Calculated properties

[vdW-DF-C09] GaInBAs3 in P63mc: calculated band gap = 0.00 eV